Computed values

compound; symmetry; system; method; remark; result
Si(100)-(2×1):H with one H bonded to each Si of every dimer; -; gain peak (mostly the antisymmetric C-H stretch of CH3 bonded to C) in the infrared difference spectrum (after less before, reacting groups only, field normal to the surface, 20 cm-1 line width) of the step Si-H* + Hf(NEtMe)4 → Si-Hf(NEtMe)3* + HNEtMe, lateral cell size 1.2 nm²; r2SCAN+rVV10; the product may have lower forms; harmonic wavenumber 3087 cm-1
zinc-blende GaP; F-43m; Nb on Ga's site, charge +1, spin 1/2, about D2d symmetry, nucleus: Nb with 4 P at 2.42 Å, part of the defect and with the most spin; PBEsol on HSE06 geometries; not checked against measurements; ⁹³Nb quadrupolar coupling constant (CQ) -40.8 MHz
diamond (carbon); -; substitutional Nb, charge -1, spin 1, about Td symmetry, nucleus: C with 4 C at 1.54 Å, 4.36 Å from the atom with the most spin, mean of 12 alike; HSE06; -; "carbon-13 contact hyperfine coupling 1.54 MHz; ¹³C anisotropic hyperfine parameter b (A∥ = a + 2b) 0.25 MHz; atomic spin population (Voronoi partitioning) 0.002 electrons; atomic p spin population ρp (PAW sphere) 0.001 electrons"
ligand-exchange pathway from HfH3F + BH3 to HfH4 + BH2F in the gas phase; -; -; collision-limit rate theory on r2SCAN-D4//ωB97X-D3(BJ); "not checked against measurements; no saddle was found, and the real rate may be far lower; the pair may be trapped as a complex"; "log10 of the upper-bound bimolecular rate constant in cm³/(molecule·s) at 100 °C (high-pressure limit) -24.6; log10 of the upper-bound bimolecular rate constant in cm³/(molecule·s) at 200 °C (high-pressure limit) -21.3; log10 of the upper-bound bimolecular rate constant in cm³/(molecule·s) at 300 °C (high-pressure limit) -19.2; log10 of the upper-bound bimolecular rate constant in cm³/(molecule·s) at 400 °C (high-pressure limit) -17.7"
α-gallium nitride; -; B–In defect pair (B_Ga–In_Ga), charge +1, C1 symmetry, local vibrational mode: the 2nd highest of 9; r2SCAN; -; Δω_harm (¹¹B→¹⁰B at defect B) 27.4 cm-1
reaction Ru(Me-amd)2(CO)2* → Ru(CH3NC(CH3)NCH2)(Me-amd)(CO)2* + H* on Ru(0001) precovered with 7.5 O per nm²; -; 1.59 nm² cell, Me-amd: N,N'-dimethylacetamidinate; harmonic transition-state theory on optB88-vdW//rev-vdW-DF2; "the same calculation in rev-vdW-DF2 missed its lab check on clean surfaces' barriers; may be too fast, as any rise to the separated fragments isn't counted"; "base-10 logarithm of the forward reaction rate constant in s⁻¹ at 200 °C 8.2; base-10 logarithm of the forward reaction rate constant in s⁻¹ at 300 °C 9.0; base-10 logarithm of the forward reaction rate constant in s⁻¹ at 400 °C 9.6; log10 of the reactive sticking coefficient at 300 °C, neglecting site blocking by the layer 0.0"
hydroxyl-terminated wurtzite ZnO(0001) with bridging OH at a surface density of 5.6 nm⁻²; -; "surface Zn atom (bonded to 4 O, and to O of the adsorbate; 1.1 Å below the adsorbate-free surface's top heavy atom) beside adsorbed atomic O, surface coverage 0.92 nm⁻²"; PBEsol ΔSCF on r2SCAN+rVV10 geometries; "the slab has an unscreened polarization field; the slab's own field lowers the top's lines by roughly 0.2 eV against the substrate's; its calibration, in a metal, may not carry over; a bond of the surface opens"; BE(Zn 2p3/2) relative to E_vac of the surface prior to adsorption (single-line experimental calibration) 1024.27 eV
breaking of the Ga–N bond in the GaN model compound Ga(OH)2(H2O)-NHGa(OH)2(H2O) by ethanoic acid under aqueous conditions; -; 3 additional explicit H₂O, etchant at 1 mol L⁻¹, path starting with binding of the new group at the metal center; r2SCAN-D4/SMD//B3LYP-D4; "this method missed its lab check; includes the metal's uptake of water; the metal may hold too few waters; forms with a further bridge, which can be much lower, were left out"; "ΔG of the reactant complex vs. separated reactants (25 °C) -18.4 kJ/mol; G_rel of the intermediate after coordination of a new non-water ligand to the metal and before bond cleavage (25 °C, reference: separated reactants) -29.9 kJ/mol; relative free energy of the product complex (PC) at 25 °C, with the sum of the isolated reactants set to zero -46.5 kJ/mol"
zinc-blende SiGe; F-43m; Cr on Si's site, an ordered alloy, charge 0, spin 1, about Td symmetry, nucleus: Ge with 3 Si at 2.39 Å and 1 Cr at 2.48 Å, 2.48 Å from the atom with the most spin, mean of 4 alike; HSE06; "may be spin-contaminated; the isotropic part lacks core polarization"; "germanium-73 hyperfine tensor eigenvalue closest to zero 32.7 MHz; germanium-73 hyperfine tensor eigenvalue with the middle absolute value 32.7 MHz; principal component of A(⁷³Ge) with the largest absolute value 49.6 MHz"
polar Pca2₁ Hf0.5Zr0.5O2 with cation-site fractions of 6.25% Sr and 12.5% Nb; -; stress-free, one Hf13Zr13Nb4Sr2O64 SQS, homogeneous ferroelectric reversal, oxygen shifting across the cation planes via the Pbcm phase; r2SCAN+rVV10; -; "transition-state volume per cation 33.33 Å3; calculated VBM–CBM gap (at the transition state) 3.13 eV"
Hf0.5Zr0.5O2:(Sc,H) in the polar Pca2₁ phase, 6.25% cation-site Sc and 3.12% anion-site H; -; stress-free, one Hf15Zr15Sc2O62H2 SQS, homogeneous ferroelectric reversal, oxygen shifting across the cation planes via the Pbcm phase; r2SCAN+rVV10; -; "transition-state volume per cation 32.68 Å3; calculated VBM–CBM gap (at the transition state) 4.70 eV"
rhombohedral antimony telluride; -; substitutional Be on the Sb site; DD-RSH-CAM; -; "dNN(Be–Te) at q = -1 2.39 Å; Be displacement from the ideal lattice site, charge state -1 1.04 Å"